Compound  Case  Functional  Remark  Result
Al(C2H5)3 on Al/Sc-terminated Al3Sc(111) with 6.9 preadsorbed Br atoms/nm²  1.16 nm² cell  rev-vdW-DF2  -  adsorbate Al–C bond length 1.98 Å; longest intra-adsorbate C-C bond length 1.54 Å
CpAl(N(CH3)2)2 on Al/Ru-terminated RuAl(110)  -  rev-vdW-DF2  an adsorbate's ring lies on the surface, and has nearly left its metal  adsorbate Al–C bond length 2.05 Å; longest intra-adsorbate C-C bond length 1.53 Å
Al(CH3)2 adsorbate on Al-terminated Al3Ti(110) bearing 15.0 F atoms nm⁻²  1.4 nm² cell  rev-vdW-DF2  the surface itself rearranges; the layer has a lower arrangement that the search missed; may include a further rebuilding of the surface  adsorbate Al–C bond length 1.95 Å; adsorbate C–H bond length 1.10 Å